Si: the Si(001) surface with 1 B, 1 Ge and 1 Si added, structure dc6baf | PBEsol | total energy change from the initial state: -1.09 eV